Q: What does r2SCAN meta-GGA give for interstitial F in α-quartz SiO2 (space group P3221) (net spin 0 μB at charge +1 and 1 μB at charge 0, in a metastable form at charge +1) (remark: the same atoms are lower as another defect; one charge would lose its carrier to a band; this method missed its lab check)?
A: The (1+/0) thermodynamic transition level above the valence band edge is -0.34 eV and the (1+/0) thermodynamic transition level below the conduction band edge is 6.95 eV.